Calculated properties

| Compound | Symmetry | Case | Theory | Remark | Isotropic component of the ¹⁷⁷Hf hyperfine tensor [MHz] | Axial part (A∥ − A_iso)/2 of the ¹⁷⁷Hf hyperfine tensor [MHz] |
|---|---|---|---|---|---|---|
| monoclinic hafnium oxide | P21/c, No. 14 | La_Hf–La_Hf, charge -1, spin 1/2, about C1 symmetry, nucleus: Hf with 7 O at 2.06 to 2.20 Å, 2.16 Å from the atom with the most spin | DD-PBE0 on HSE06 geometries | this charge is never the stable one; the isotropic part lacks core polarization | -18.7 | -0.70 |